Simulation summary

Within PBEsol, GaBP₂ in R3m ([11-20] axis strained uniaxially by +1.5%) is found to have an avg. transverse strain εT of -0.273 %.

hexagonal niobium diboride ([0001] axis strained uniaxially by -1%) was studied in PBEsol, where its avg. transverse strain εT equals 0.274 %.

Within PBEsol, ZrSiC₂ in R3m ([0001] axis strained uniaxially by +0.75%) is found to have an avg. transverse strain εT of -0.188 %.

WC-type tantalum(III) nitride ([0001] axis strained uniaxially by +4.5%) was studied in r2SCAN, where its avg. transverse strain εT equals -0.668 %.

Within PBE+D3(BJ), brucite (MgH₂O₂) ([11-20] axis strained uniaxially by -1%) is found to have an avg. transverse strain εT of 0.202 %.

Within PBEsol, AlBP₂ in R3m ([0001] axis strained uniaxially by -0.8%) is found to have an avg. transverse strain εT of 0.177 %.

Within PBEsol, wurtzite AlN in P63mc (+3% uniaxial strain along [11-20]) is found to have an avg. transverse strain εT of -0.804 %.

Within PBEsol, D022 vanadium trialuminide ([110] axis strained uniaxially by -2.4%) is found to have an avg. transverse strain εT of 0.272 %.